Computed values

HSE06 gives orthorhombic MgSi<sub>2</sub>O<sub>5</sub> (space group Cmme, #67) a calculated direct band gap of 6.87 eV.
r2SCAN predicts that orthorhombic tungsten aluminum boride(010) (space group Cmcm, #63) has a surface energy σ of 2.13 J m-2.
r2SCAN gives monoclinic ordered Ca<sub>2</sub>Ge<sub>0.5</sub>Si<sub>0.5</sub>(100) (space group P2<sub>1</sub>/m, #11) (remark: on (100), N next to Ca, H to Si) a r2SCAN dissociative adsorption energy of NH<sub>3</sub> (adjacent fragments) of -1.51 eV.
r²SCAN+rVV10 predicts that the (010) surface of As4S5 (space group P21/m) has a surface energy σ of 0.21 J m-2.